Computed values

With r2SCAN meta-GGA, we obtain for U2VC3 in R-3m a calculated band-gap energy of 0.00 eV.

With r2SCAN meta-GGA, we obtain for rhombohedral Be2 F7 Li3 in No. 148 a D_calc of 2.09 g/cc, an energy relative to competing phases of 44 meV/atom and an atomisation energy per atom of 4.85 eV/atom.

Calculations on MnCo4P in P3m1 with r2SCAN meta-GGA yield a formation energy of -0.17 eV/atom.

With DFT (PBE), we obtain for rhombohedral Be4 F6 O1 in No. 146 a D_calc of 2.60 g/cc, an energy relative to competing phases of 72 meV/atom and an atomisation energy per atom of 5.36 eV/atom.